DFT results

Formula & Case & Theory & Remark & Result \\
\hline
clean tungsten (110) surface & MoCl5 adsorbed on a full inhibitor layer of (dimethylamino)dimethyl(3,3,3-trifluoropropyl)silane (bound by SiMe2(C2H4CF3)(NMe2) → SiC6H13NF3* + CH3*; 1.3 per nm²), less one molecule per cell,, surface cell area 1.48 nm² & r2SCAN+rVV10 & not checked against measurements & molecular adsorption energy, E(surface + molecule) − E(surface) − E(molecule) -6.41 eV \\
non-crystalline Al2O3 with 7.2 surface OH groups per square nanometer & reaction [C6H5O3P]H* + MoCl5 → [C6H5O3P]MoCl4* + HCl at a full inhibitor layer of phenylphosphonic acid (bound by PhPO3H2 + OH* → PC6H6O3* + H2O; 3.6 per nm²), less one molecule per cell,, 1.11 nm² periodic slab, gas held at 10 Pa & transition-state theory on rev-vdW-DF2//r2SCAN+rVV10 & not checked against measurements; an unconfirmed saddle; one patch of a glass that a learned potential made; the reference layer relaxed to a lower form; the slab has a lower form; with estimated vibrations & log10 of the net turnover frequency in s⁻¹ at 250 °C, neglecting competing reactions -11.5; log10 of the net turnover frequency in s⁻¹ at 400 °C, neglecting competing reactions -9.5; log10 of the net turnover frequency in s⁻¹ at 550 °C, neglecting competing reactions -8.1 \\
AlN(0001), with NH2 on three in four of the top Al atoms and NH3 on the rest, carrying the product of N-H* + Mo(NMe2)4 → N-Mo(NMe2)3* + HNMe2 & reaction Mo(NMe2)3* + H2 → MoH(NMe2)2* + HNMe2, 1.00 nm² periodic slab, gas held at 10 Pa & transition-state theory on r2SCAN+rVV10 & not checked against measurements; the polar slab has an unscreened field; the precursor's own reaction is doubtful; the reference surface relaxed to a lower form & log10 of the net turnover frequency in s⁻¹ at 150 °C, neglecting competing reactions -12.0; log10 of the net turnover frequency in s⁻¹ at 250 °C, neglecting competing reactions -9.2; log10 of the net turnover frequency in s⁻¹ at 350 °C, neglecting competing reactions -7.3; log10 of the net turnover frequency in s⁻¹ at 450 °C, neglecting competing reactions -6.0 \\
Ru(0001), with a quarter layer of O in hcp hollows (2×2) & reaction Hf(NMe2)4 → C8H23HfN4* + H* (by C-H scission, on the surface's metal atoms; Hf(NMe2)4 = tetrakis(dimethylamido)hafnium) at a full inhibitor layer of aniline (bound by aniline → C6H6N* + ½ H2; 4.0 per nm²), 1.76 nm² cell, gas at 10 Pa & transition-state theory on rev-vdW-DF2//r2SCAN+rVV10 & not checked against measurements; with estimated vibrations & kB T² d ln k/dT for the reaction from the adsorbed state at 250 °C 1.58 eV; log10(k/s⁻¹) from the adsorbed state at 250 °C -5.5; log10 of the reactive sticking probability at 250 °C -19.9 \\
non-crystalline HfO2 with 6.7 surface OH groups per square nanometer & reaction O-H* + HfCp(OMe)3 → O-Hf(OMe)3* + CpH (HfCp(OMe)3 = (cyclopentadienyl)trimethoxohafnium) at a full inhibitor layer of butanethiol (bound by BuSH + OH* → C4H9S* + H2O; 3.3 per nm²), 1.19 nm² periodic slab, gas held at 10 Pa & transition-state theory on optB88-vdW//r2SCAN+rVV10 & not checked against measurements; one patch of a glass that a learned potential made; with estimated vibrations & log10(k/s⁻¹) from the adsorbed state at 250 °C -4.9 \\
amorphous Ta2O5 with 4.7 OH per nm², carrying the product of Ru(PhEt)(Et-chd) → RuC8H12* + C8H10* (and then C8H10 leaves to the gas) & reaction Ru(Et-chd)* + H2 → Ru(H2)* + Et-chd (with the co-reactant's H-H bond parted), 1.27 nm² cell & optB88-vdW//r2SCAN+rVV10 & not checked against measurements; a barrierless path may exist; a higher saddle may lie on the way; a lower path may exist; includes a rearrangement of the surface; one patch of a glass that a learned potential made; the precursor's own reaction is doubtful; the slab has a lower form & activation barrier from the adsorbed state 1.33 eV \\
TiN (100), bare & reaction [C6H6N]* + CCTBA → [C6H6N]Co2(CO)5(C6H10)* + CO (CCTBA = dicobalt hexacarbonyl tert-butylacetylene) at a full inhibitor layer of aniline (bound by aniline → C6H6N* + ½ H2; 4.5 per nm²), 1.78 nm² periodic slab, gas held at 10 Pa & transition-state theory on rev-vdW-DF2//r2SCAN+rVV10 & not checked against measurements; from a constrained structure, not a true saddle; with estimated vibrations & log10(k/s⁻¹) from the adsorbed state at 250 °C -44.9 \\
germanium (100) surface, 2×1 dimer reconstruction, with one hydrogen atom on each dimer atom & reaction Si2H6 → SiH3* + SiH3*, 1.28 nm² periodic slab, gas held at 10 Pa & transition-state theory on optB88-vdW//r2SCAN+rVV10 & r2SCAN+rVV10 missed its lab check on sticking probabilities; a lower path may exist; the product can fall back, so it assumes a further step that takes 1 s; with estimated vibrations & log10 of the net turnover frequency in s⁻¹ at 150 °C, neglecting competing reactions -23.7; log10 of the net turnover frequency in s⁻¹ at 250 °C, neglecting competing reactions -21.4; log10 of the net turnover frequency in s⁻¹ at 350 °C, neglecting competing reactions -19.8; log10 of the net turnover frequency in s⁻¹ at 450 °C, neglecting competing reactions -18.6 \\
hydroxylated wz-ZnO(0001) slab with a bridging OH surface density of 5.6 nm⁻² & reaction Hf(NMe2)4 → Hf(NMe2)3* + NMe2* (Hf(NMe2)4 = tetrakis(dimethylamido)hafnium) at a full inhibitor layer of (dimethylamino)trimethylsilane (bound by SiMe3(NMe2) + H* → SiC3H9* + C2H7N; 2.8 per nm²), less one molecule per cell,, 1.44 nm² periodic slab, gas held at 10 Pa & transition-state theory on r2SCAN+rVV10 & not checked against measurements; a lower path may exist; a surface atom is drawn up, over an unknown barrier; from a constrained structure, not a true saddle; the polar slab has an unscreened field; the top may be a constrained point on the way into the layer; with estimated vibrations & log10 A (s⁻¹), reaction from the adsorbed state, 250 °C 13.1; log10(k/s⁻¹) from the adsorbed state at 250 °C -3.1 \\
model of the native oxide film on cobalt, wurtzite CoO(0001) with bridging OH at a surface density of 5.7 nm⁻² & reaction [C6H5N]H* + MoO2Cl2 → [C6H5N]MoOCl2(OH)* at a full inhibitor layer of aniline (bound by aniline + OH* → C6H6N* + H2O; 3.6 per nm²), 1.40 nm² periodic slab, gas held at 10 Pa & transition-state theory on HSE06-D3(BJ)//r2SCAN+rVV10 & not checked against measurements; an unconfirmed saddle; its electronic state is in doubt; with estimated vibrations & log10(k/s⁻¹) from the adsorbed state at 400 °C -4.8 \\
bare Pt(111) & reaction Hf(NMe2)4 → C8H23HfN4* + H* (by C-H scission; Hf(NMe2)4 = tetrakis(dimethylamido)hafnium) at a full inhibitor layer of butanal (bound by butanal → C4H7O* + ½ H2; 5.4 per nm²), less one molecule per cell,, 1.67 nm² cell & r2SCAN+rVV10 & not checked against measurements; a product has no bond to the surface, and might desorb; the reference layer relaxed to a lower form & adsorbed-product state energy with respect to the isolated reactants -0.36 eV \\
silicon (100) surface, 2×1 dimer reconstruction, with one chlorine atom on each dimer atom & reaction Hf(MeCp)2Me(OMe) → HfC13H17O(Cl)* + CH3* (in which the surface's Si-Cl bond parts, with what it took from the surface in brackets; Hf(MeCp)2Me(OMe) = methoxo(methyl)bis(methylcyclopentadienyl)hafnium), surface cell area 1.18 nm² & r2SCAN+rVV10 & - & dTS(C–Si) of the bond formed in the reaction 2.60 Å; Si–Cl separation at the saddle point for the bond that breaks 2.23 Å; TS imaginary frequency (lower bound) 294 1/cm \\
amorphous SiO2 with 4.1 OH per nm² & reaction O-H* + Mn(iPr-amd)2 → O-Mn(iPr-amd)* + HiPr-amd (Mn(iPr-amd)2 = bis(N,N'-diisopropylacetamidinato)manganese), 1.45 nm² cell & r2SCAN+rVV10 & not checked against measurements; one patch of a glass that a learned potential made; the slab has a lower form & adsorbed-product state energy with respect to the isolated reactants -2.23 eV; overall energy change of reaction from isolated reactants to isolated products -0.43 eV; overall reaction energy, separated reactants to separated products (annealed surface) -0.64 eV; desorption energy of the gaseous by-product 1.80 eV \\
clean rhodium (111) surface & reaction MoO2Cl2 → MoO2Cl* + Cl* at a full inhibitor layer of aniline (bound by aniline → C6H6N* + ½ H2; 3.0 per nm²), less one molecule per cell,, 0.99 nm² periodic slab, gas held at 10 Pa & transition-state theory on rev-vdW-DF2//r2SCAN+rVV10 & not checked against measurements; its electronic state is in doubt; r2SCAN+rVV10's magnetism here may be an artefact; with estimated vibrations & kB T² d ln k/dT for the reaction from the adsorbed state at 400 °C 1.03 eV; log10(k/s⁻¹) from the adsorbed state at 400 °C 5.5; log10 of the back-reaction rate constant in s⁻¹ at 400 °C 12.2; lg(rf / s⁻¹) per site, reverse reaction excluded, T = 400 °C 4.1 \\
CoSi2(111) (bare, Si-Co-Si termination) & reaction Hf(NMe2)4 → Hf(NMe2)3* + NMe2* (Hf(NMe2)4 = tetrakis(dimethylamido)hafnium) at a full inhibitor layer of aniline (bound by aniline → C6H6N* + H*; 3.6 per nm²), 1.10 nm² periodic slab, gas held at 10 Pa & transition-state theory on r2SCAN+rVV10 & not checked against measurements; a surface atom is drawn up, over an unknown barrier; from a constrained structure, not a true saddle; the final products' energy is unknown; with estimated vibrations & log10 of the net turnover frequency in s⁻¹ at 150 °C, neglecting competing reactions -40.6; log10 of the net turnover frequency in s⁻¹ at 250 °C, neglecting competing reactions -34.4; log10 of the net turnover frequency in s⁻¹ at 350 °C, neglecting competing reactions -30.1 \\
amorphous WO3 with 4.1 OH per nm² (a model of tungsten's native oxide) & reaction O-H* + MoCl5 → O-MoCl4* + HCl at a full inhibitor layer of acetic acid (bound by AcOH + OH* → C2H3O2* + H2O; 3.4 per nm²), 1.46 nm² cell, gas at 10 Pa & transition-state theory on HSE06-D3(BJ)//r2SCAN+rVV10 & not checked against measurements; an unconfirmed saddle; its electronic state is in doubt; may be too low, as electrons probably enter the slab's coarsely sampled conduction band; one patch of a glass that a learned potential made; with estimated vibrations & kB T² d ln k/dT for the reaction from the adsorbed state at 400 °C 2.12 eV; log10(k/s⁻¹) from the adsorbed state at 400 °C -1.7; log10 of the reactive sticking probability at 400 °C -11.0 \\